At the PBEsol + Boltzmann transport with a constant mean free path level, h-RuZrAs (at the r2SCAN equilibrium geometry) (remark: the same calculation in r2SCAN missed its lab check; so anisotropic that a polycrystal's value can lie far from the mean) shows an apparent carrier density from the size of the mean Hall coefficient at 295 K of 0.849 ×10²² cm⁻³ and a Hall mobility at 295 K per nm of mean free path of 4.59 cm²/(V s).
According to transition-state theory on r2SCAN+rVV10 (no better than guessing on published processes), the initial uptake of AlCl3 with no inhibitor on clean Cu(111) surface versus an a-SiO2 surface with 4.1 OH groups per nm² (precursor partial pressure 10 Pa) (remark: this method missed its lab check on sticking probabilities; first steps on ideal surfaces, not a film's selectivity; one patch of a glass that a learned potential made; the reference surface relaxed to a lower form; the slab has a lower form; this approach missed its lab check on selectivity; uptake on Cu(111) may be too high; uptake on SiO2 may be too high) has a log10 of the uptake rate on Cu(111) over that on SiO2 (150 °C) of 0.0.
At the r2SCAN on r2SCAN+rVV10 geometries level, a surface Si atom (bonded to 3 Co and Si, and to O of the adsorbate; level with the adsorbate-free surface's top heavy atom) beside intact adsorbed CO2 on CoSi2(111) (bare, Si-Co-Si termination) (adsorption density 0.91 nm⁻²) shows a Bader charge of Si (ground state) of 1.12 e and a Bader charge of Si (with the core hole, counting its charge) of 0.30 e.
At the r2SCAN ΔSCF on r2SCAN+rVV10 geometries level, a Cl atom (in BCl2; bonded to B; one of 2 alike) of the adsorbed product of the step O-H* + BCl3 → O-BCl2* + HCl on silanol-terminated SiO2 (α-cristobalite, (101) face) with 4.9 single ≡Si–OH sites per nm² (adsorption density 0.61 nm⁻²) (remark: its lab check passed, but had no case like this; the product may have lower forms) shows a core-level Cl 2p3/2 binding energy (from the vacuum level of the adsorbate-free surface, calibrated to one measured line) of 205.93 eV.